Computed values

PBEsol on HSE06 geometries gives Si on Al's site next to a vacancy of O in alpha-Al2O3 in R-3c (charge -2, spin 1/2, about C1 symmetry, nucleus: O with 4 Al at 1.87 to 1.94 Å, 3.36 Å from the atom with the most spin) a ¹⁷O isotropic hyperfine coupling constant of -18.8 MHz, an electron–nuclear dipolar coupling constant T for ¹⁷O (A∥ = A_iso + 2T) of -2.23 MHz and a Voronoi spin population of the atom of 0.021 electrons.
r2SCAN on HSE06 geometries predicts that F on O's site next to a vacancy of Ga in beta-Ga2O3 in C2/m (charge -1, spin 1/2, on the Ga site with 4 O at a mean 1.84 Å and the O site with 3 Ga at a mean 1.91 Å, about Cs symmetry, nucleus: O with 4 Ga at 1.88 to 2.10 Å, 2.73 Å from the atom with the most spin, mean of 2 alike) (remark: in a test radical the isotropic part was over 25% off the all-electron value) has a ¹⁷O isotropic hyperfine coupling constant of -5.51 MHz and an electron–nuclear dipolar coupling constant T for ¹⁷O (A∥ = A_iso + 2T) of -5.80 MHz.
r2SCAN on HSE06 geometries gives the Ga–N complex (Ga_Si–N_O) in alpha-quartz silicon(IV) oxide in P3₂21 (charge 0, spin 1, about C1 symmetry, nucleus: O with 2 Si at 1.59 to 1.62 Å, 2.67 Å from the atom with the most spin) (remark: in a test radical the isotropic part was over 25% off the all-electron value) a ¹⁷O isotropic hyperfine coupling constant of -1.51 MHz and an electron–nuclear dipolar coupling constant T for ¹⁷O (A∥ = A_iso + 2T) of -3.63 MHz.
PBEsol on HSE06 geometries predicts that Y on Hf's site next to a vacancy of O in monoclinic HfO2 in P21/c (charge 0, spin 1/2, on the O site with 3 Hf at a mean 2.08 Å, about C1 symmetry, nucleus: O with 3 Hf at 2.10 to 2.26 Å and 1 Y at 2.29 Å, 4.5 Å from the atom with the most spin) has a ¹⁷O isotropic hyperfine coupling constant of -6.42 MHz, an electron–nuclear dipolar coupling constant T for ¹⁷O (A∥ = A_iso + 2T) of -2.94 MHz, an electric quadrupole interaction constant eQV_zz/h of O-17 of 1.58 MHz and a Voronoi spin population of the atom of 0.045 electrons.
r2SCAN on HSE06 geometries predicts that interstitial O next to interstitial O in HfZrO4 in Pc (polar orthorhombic phase, Hf and Zr in alternate (001) planes, charge -1, spin 1/2, about C1 symmetry, nucleus: O with 1 O at 2.01 Å, 2 Hf at 2.06 to 2.46 Å and 1 Zr at 2.10 Å, part of the defect and with the most spin) (remark: this charge is never the stable one; in a test radical the isotropic part was over 25% off the all-electron value) has a ¹⁷O isotropic hyperfine coupling constant of -88.2 MHz and an electron–nuclear dipolar coupling constant T for ¹⁷O (A∥ = A_iso + 2T) of -85.6 MHz.
DD-PBE0 on HSE06 geometries predicts that Al on the Ti site in rutile titanium(IV) oxide in P4₂/mnm (charge 0, spin 1/2, about C1 symmetry, nucleus: O with 2 Ti at 1.89 to 1.98 Å and 1 Al at 1.94 Å, 2.69 Å from the atom with the most spin) has a ¹⁷O isotropic hyperfine coupling constant of -5.21 MHz, an electron–nuclear dipolar coupling constant T for ¹⁷O (A∥ = A_iso + 2T) of -5.69 MHz, an electric quadrupole interaction constant eQV_zz/h of O-17 of -1.86 MHz and a Voronoi spin population of the atom of 0.033 electrons.
PBEsol on HSE06 geometries predicts that the Si–vacancy complex (Si_Zn–V_Zn) in wurtzite zinc monoxide (charge +2, spin 1, about Cs symmetry, nucleus: O with 3 Zn at 2.00 to 2.01 Å, with the most spin, mean of 2 alike) has a ¹⁷O isotropic hyperfine coupling constant of -8.92 MHz, an electron–nuclear dipolar coupling constant T for ¹⁷O (A∥ = A_iso + 2T) of -29.0 MHz, an electric quadrupole interaction constant eQV_zz/h of O-17 of -3.24 MHz and a Voronoi spin population of the atom of 0.432 electrons.
PBEsol on HSE06 geometries predicts that the Y vacancy in cubic yttrium sesquioxide in Ia-3 (charge 0, spin 1/2, on the Y site with 6 O at a mean 2.28 Å, about C2 symmetry, nucleus: O with 1 O at 1.32 Å and 2 Y at 2.57 to 2.61 Å, with the most spin, mean of 2 alike) has a ¹⁷O isotropic hyperfine coupling constant of -22.1 MHz, an electron–nuclear dipolar coupling constant T for ¹⁷O (A∥ = A_iso + 2T) of -75.4 MHz and a Voronoi spin population of the atom of 0.448 electrons.
PBEsol on HSE06 geometries gives the vacancy–vacancy complex (V_Ga–V_O) in monoclinic indium gallium zinc oxide in P2/m (Ga and Zn ordered in rows, charge 0, spin 1/2, on the O site with 2 Ga and 2 Zn at a mean 1.99 Å, about C1 symmetry, nucleus: O with 2 Ga at 1.88 to 2.17 Å and 2 Zn at 1.99 to 2.00 Å, 2.55 Å from the atom with the most spin) a ¹⁷O isotropic hyperfine coupling constant of -11.6 MHz, an electron–nuclear dipolar coupling constant T for ¹⁷O (A∥ = A_iso + 2T) of -12.4 MHz and a Voronoi spin population of the atom of 0.074 electrons.
DFT-HSE06 predicts that Sb on the Zr site in monoclinic zirconium(IV) oxide (charge 0, spin 1/2, about C1 symmetry, nucleus: O with 1 Sb at 2.04 Å and 2 Zr at 2.09 to 2.17 Å, 2.04 Å from the atom with the most spin) (remark: this charge is never the stable one) has a ¹⁷O isotropic hyperfine coupling constant of -66.7 MHz, an electron–nuclear dipolar coupling constant T for ¹⁷O (A∥ = A_iso + 2T) of -14.7 MHz, an electric quadrupole interaction constant eQV_zz/h of O-17 of -4.61 MHz, an asymmetry parameter of the electric-field-gradient (EFG) tensor of 0.26, a Voronoi spin population of the atom of 0.090 electrons and a s-orbital spin population in the atom's PAW sphere of 0.008 electrons.
DD-PBE0 on HSE06 geometries gives N on the O site in hafnon (hafnium(IV) silicate) (charge +2, spin 1/2, about C1 symmetry, nucleus: O with 1 Si at 1.60 Å and 2 Hf at 2.14 to 2.31 Å, 2.8 Å from the atom with the most spin) (remark: a lower, rearranged state exists) a ¹⁷O isotropic hyperfine coupling constant of -3.72 MHz, an electron–nuclear dipolar coupling constant T for ¹⁷O (A∥ = A_iso + 2T) of -4.48 MHz, an electric quadrupole interaction constant eQV_zz/h of O-17 of -2.84 MHz and a Voronoi spin population of the atom of 0.023 electrons.